Calculated properties

According to DFT-PBEsol, Au7CuAl2 in I4/mmm has a computed band-gap energy of 0.0 eV. At the PBEsol+DMFT level, S substituting for P in Ni2PO5 in Fddd (1 in 4) shows a largest local d moment surviving at long times in the paramagnet of 1.601 μB and a largest instantaneous d-shell magnetic moment of 1.754 μB. At the DFT-r2SCAN level, a neutral Ge interstitial in BaMg4Ge2Si in P4/mmm (32-atom cell, from the pure elements) shows a ΔE_f of 1.4 eV. According to DFT-HSE06, SrCa3Ag8Al8 in I4mm has an E_form of -0.2 eV/atom. According to DFT-PBEsol, Mo substituting for Zr in SrZrO3 in Pnma (25% Mo) (remark: doubtful: the moment doesn't fit the electron count, so bands are partly filled on this k-mesh) has a net magnetic moment of the simulation cell (spin only) of 1.833 μB and a maximum spin magnetic moment on a single atom of 0.985 μB. According to r2SCAN+D4, the LiGaSi2O6(001) surface in C2/c (7.4 Å film) has an ionization energy of 6.5 eV. At the DFT-HSE06 level, substitutional Ga on the Si site (site 1 of 2) in Ta2MoSi2C5 in P3m1 (1 in 8) (remark: doubtful: it includes the strain energy of another functional's geometry) shows a substitution energy of 0.5 eV. According to DFT-HSE06, the neutral Nb vacancy (8-fold site) in Nb8V in I4/mmm (27-atom cell, V-rich) (remark: doubtful: it includes the strain energy of another functional's geometry) has a ΔE_f of 2.8 eV. According to DFT-HSE06, the Pd7Ag2(11-20) surface in P-31m (9.6 Å film) (remark: doubtful: it includes the strain energy of another functional's geometry) has an E_surf of 1.3 J m-2. At the r2SCAN+SOC level, the CaLa2Zn(110) surface in P4mm (5.2 Å film) shows an E_surf of 0.7 J m-2. At the SOGGA level, the neutral Se vacancy in a sheet of SnZnSeTe (36-atom cell) (remark: doubtful) shows a work function of 4.5 eV. At the DFT-PBEsol level, substitutional P on the C site (site 4 of 5) in GeC in P3m1 (1 in 15) shows a substitution energy of 1.5 eV. According to r2SCAN+D3(BJ), TeSe2 in C2 has a cell length a of 7.648 Å, a b lattice parameter of 4.270 Å and a unit cell dimension c of 5.331 Å. At the DFT-PBEsol level, the ZnSiO3(11-20) surface in R3m (7.8 Å film) shows an electron affinity (EA) of 4.3 eV. At the DFT-PBEsol level, Cs2AgCl7 in I4/mmm (remark: doubtful) shows a directional harmonic mean hole mass ⟨1/m_h*⟩⁻¹ of 0.821 m₀. According to DFT-HSE06, NaLiPo2Se2S2 in F222 has a computed band-gap energy of 0.0 eV.